BeSnAsP [Cc], (20-1) surface, ending in P over Sn, from the bulk band edges by r2SCAN => ionization potential (IP) 5.3 eV
(111̄) Cu2 O4 Y1 surface [C2/c, monoclinic], outermost layer O, subsurface O and 3 Cu, from the bulk band edges by HSE06 => ionization potential (IP) 8.6 eV
(001) C6 Co1 K2 N6 Na1 surface [P2₁/c, monoclinic], outermost layer N, subsurface K and C, from the bulk band edges by r2SCAN => ionization potential (IP) 7.1 eV
(110) Cu2 Ga1 In1 Te4 surface [I4̄, tetragonal], outermost layer CuInTe₂, subsurface Te, from the bulk band edges by HSE06 => ionization potential (IP) 5.2 eV
(0001) Er1 S2 Tl1 surface [R3̄m, rhombohedral], outermost layer half a plane of Tl, subsurface S, from the bulk band edges by HSE06 (remark: 4f levels left out) => ionization potential (IP) 4.1 eV
(112) In2 S3 surface [I4₁/amd, tetragonal], outermost layer half a plane of InS₂, subsurface InS₂ and S, from the bulk band edges by r2SCAN => ionization potential (IP) 6.6 eV
(001) As2 Ba2 Mn2 O1 surface [C2/m, monoclinic], outermost layer Ba, subsurface As, from the bulk band edges by r2SCAN => ionization potential (IP) 3.0 eV
Bi2Fe2Ga2O9 [Pbam], (100) surface, ending in Bi over GaO, from the bulk band edges by r2SCAN+U => ionization potential (IP) 4.7 eV
(100) Al1 In1 Sb2 surface [P4̄m2, tetragonal], outermost layer AlSb, subsurface InSb, from the bulk band edges by HSE06 => ionization potential (IP) 5.0 eV
(100) Ag1 K1 Se1 surface [P4/nmm, tetragonal], outermost layer Ag1 K1 Se1, subsurface Ag1 K1 Se1, from the bulk band edges by HSE06 => ionization potential (IP) 4.2 eV
(110) Ag2 Al2 S3 Se1 surface [C2, monoclinic], outermost layer Ag, subsurface S, from the bulk band edges by HSE06 => ionization potential (IP) 6.5 eV
Ti3Sn5S12 [Pm], (10-1) surface, ending in Sn over S, 2 S and Sn, from the bulk band edges by HSE06 => ionization potential (IP) 4.6 eV
(001) La1 Se6 Y3 surface [P2₁/m, monoclinic], outermost layer Se, subsurface YSe, from the bulk band edges by HSE06 => ionization potential (IP) 5.2 eV
Ca2SiB2O7 [P-421m], (201) surface, ending in 2 O over O, from the bulk band edges by r2SCAN => ionization potential (IP) 6.9 eV
BeGeAsP [I212121], (110) surface, ending in P over BeGe, from the bulk band edges by r2SCAN => ionization potential (IP) 5.3 eV
(010) Al6 Ba2 O11 surface [Pnnm, orthorhombic], outermost layer 2 Al, subsurface O, from the bulk band edges by r2SCAN => ionization potential (IP) 6.7 eV
(101) Ba2 Ca1 O6 W1 surface [I4/m, tetragonal], outermost layer half a plane of Ca, subsurface BaO, from the bulk band edges by r2SCAN => ionization potential (IP) 3.5 eV
(101̄1) F1 O12 P3 Sr5 surface [P6₃/m, hexagonal], outermost layer half a plane of O, subsurface Sr, half a plane of O and O, from the bulk band edges by r2SCAN => ionization potential (IP) 5.9 eV
(102) Ba1 Ca1 O2 surface [Pnma, orthorhombic], outermost layer Ba, subsurface O, Ba and O, from the bulk band edges by r2SCAN => ionization potential (IP) 3.5 eV
(112̄) Ca1 F5 Ti1 surface [C2/c, monoclinic], outermost layer F, subsurface F and F, from the bulk band edges by r2SCAN+U => ionization potential (IP) 5.4 eV
(100) As1 Ba1 F1 Mn1 surface [P4/nmm, tetragonal], outermost layer As1 Ba1 F1 Mn1, subsurface As1 Ba1 F1 Mn1, from the bulk band edges by r2SCAN => ionization potential (IP) 3.4 eV
(001) Ba1 Fe2 O8 P2 surface [P1, triclinic], outermost layer Fe, subsurface O, from the bulk band edges by HSE06 => ionization potential (IP) 5.5 eV
(010) F2 N1 P1 surface [Cmc2₁, orthorhombic], outermost layer 2 F, subsurface P, from the bulk band edges by r2SCAN+rVV10 => ionization potential (IP) 8.0 eV
(114) Cu1 In3 P2 S2 surface [P4̄m2, tetragonal], outermost layer Cu1 In3 P2 S2, subsurface Cu1 In3 P2 S2, from the bulk band edges by HSE06 => ionization potential (IP) 5.5 eV
MgHgSn2As4 [I-4], (110) surface, ending in MgSnAs2 over HgSnAs2, from the bulk band edges by HSE06 => ionization potential (IP) 5.2 eV
(011) K2 Pd1 S2 surface [Immm, orthorhombic], outermost layer K, subsurface S, from the bulk band edges by HSE06 => ionization potential (IP) 4.1 eV
(011) O5 Ta1 V1 surface [Pnma, orthorhombic], outermost layer O, subsurface half a plane of O and V, from the bulk band edges by r2SCAN => ionization potential (IP) 9.4 eV
Na2Ir(OH)6 [P-1], (111) surface, ending in 3 H over 3 O, from the bulk band edges by r2SCAN+rVV10 => ionization potential (IP) 3.3 eV
(101) F1 Li1 O4 S1 Zn1 surface [Pnma, orthorhombic], outermost layer O (out of S₂O₂), subsurface SF (out of SOF) and O, from the bulk band edges by HSE06 => ionization potential (IP) 9.7 eV
(001) Al2 O6 Se1 surface [Pnnm, orthorhombic], outermost layer half a plane of SeO₂, subsurface 2 O, from the bulk band edges by HSE06 => ionization potential (IP) 9.4 eV
(100) Mn1 O8 S2 surface [C2/m, monoclinic], outermost layer O, subsurface S, O and 2 O, from the bulk band edges by r2SCAN+U+rVV10 => ionization potential (IP) 9.7 eV
(001) O5 S1 Ti1 surface [C2/c, monoclinic], outermost layer O, subsurface Ti, from the bulk band edges by r2SCAN => ionization potential (IP) 9.3 eV